Computed values

Crystal & Space group & Functional & λep \\
\hline
Sc3GaO & Pm-3m, #221 & linear response in PBEsol & 0.31 \\
ThPd2Ge2 & I4/mmm, #139 & linear response in r²SCAN & 0.49 \\
Mg2AlB6 & P6/mmm, #191 & linear response in r²SCAN & 0.43 \\
Ti3Mo2In & P4/mmm, #123 & linear response in PBEsol & 0.60 \\
α2-Ti3Al & - & linear response in PBEsol & 0.20 \\
ZrCoGeH & P4/nmm, #129 & linear response in PBEsol & 0.32 \\
TlCu4Se3 & P4/mmm, #123 & linear response in PBEsol & 0.26 \\
LiCu2Sn & P63/mmc, #194 & linear response in PBEsol & 0.23 \\